Computed values

free-standing (001) slab of antipolar orthorhombic (Pbca) ZrO₂ with 2 cation layers, indices in the a, b, c = 10.1, 5.3, 5.1 Å setting, adsorbate-free by r2SCAN+rVV10 (remark: not checked against measurements; the film left that phase as it relaxed, and what it became depends on the search) => mean bond length of O bound to 4 cations (at the surface) 2.20 Å, mean Bader charge of O bound to 4 cations (at the surface) -1.38 e